Simulation summary

Formula	Symmetry	System	Functional	Energy relative to the unstrained structure [meV/atom]	Mean in-plane stress σ_∥ (positive = tensile) [GPa]
beryllia	P4_2/mnm, No. 136	(001) plane strained biaxially by +0.5%	PET-OMAD-S+D3(BJ) (machine-learned potential)	0.429	1.950